Computed values

formula & system & functional & remark & Hf 4f7/2 binding energy (referenced to the vacuum level of the adsorbate-free surface, calibrated to one measured line) [eV] \\
\hline
a-HfO₂ with OH coverage of 6.7 nm⁻² & surface Hf atom (bonded to 5 O, and to O and Cl of the adsorbate; 3.0 Å below the adsorbate-free surface's top heavy atom) beside reacted SOCl2 (split into ClO2S (with O from the slab, on Hf) and Cl (on Hf)), coverage 0.84 × 10¹⁴ cm⁻² & PBEsol ΔSCF on r²SCAN+rVV10 geometries & its lab check passed, but had no case like this; one small patch, and a learned potential made the glass; its calibration, in a metal, may not carry over; other products may be lower; less sure for a transition metal in a compound & 20.70 \\